DFT-HSE06 run on BaCa2Ag3O6 (space group C2/m) finished: calculated Eg = 0.0 eV
DFT-r2SCAN run on TiZrN(001) slab (space group #12), 14.8 Å slab finished: calculated Eg = 0.0 eV
r2SCAN+rVV10 run on Al2InScN4(010) slab (space group #12), 7.6 Å slab finished: calculated Eg = 0.2 eV
SCAN+rVV10 run on RhTiSi (space group #62) finished: calculated Eg = 0.0 eV
WC run on CaCuAl (space group Pnma), (100) surface, 3.5 Å film finished: calculated Eg = 0.0 eV
DFT-HSE06 run on WTi4Ge3(101) slab (space group #140), 9.0 Å slab finished: calculated Eg = 0.0 eV
rVV10 run on V2BaF12 (space group #1), 2D sheet, thickness 1 layer finished: calculated Eg = 2.9 eV
DFT-HSE06 run on Ir8Pt (space group I4/mmm), (100) surface, 12.2 Å film finished: calculated Eg = 0.0 eV
DFT-PBEsol run on Ni5Pt4Ir (space group #123) finished: calculated Eg = 0.0 eV
DFT-r2SCAN run on Zn2Sn2As3Sb (space group P1) (remark: doubtful: the gap is so narrow that the bands may be crossed or inverted) finished: calculated Eg = 0.1 eV
DFT-HSE06 run on NiTi6As2, thin (10-10)-oriented layer, roughly 12 angstroms thick, using the ordered phase's crystallographic axes, outermost titanium atoms replaced by hafnium finished: calculated Eg = 0.0 eV
DFT-HSE06 run on AlRhRuNb, thin (110)-oriented layer, thickness of about 8 Å, with substitution of the outermost Al by Ti finished: calculated Eg = 0.0 eV
DFT-r2SCAN run on Zn2Cd3Se2Te3(11-20) slab (space group #160), 4.4 Å slab finished: calculated Eg = 2.4 eV
HSE03 run on PtSrRa2O6(110) slab (space group #225), 9.1 Å slab finished: calculated Eg = 0.0 eV
HSE12 run on Mg2Hg3S4Se (space group I-4m2) finished: calculated Eg = 1.7 eV
HSE12 run on Zn3Ni2IrLa3, thin (10-10)-oriented layer, with a thickness of about 12 Å, orientation given in the ordered crystal's own axes finished: calculated Eg = 0.0 eV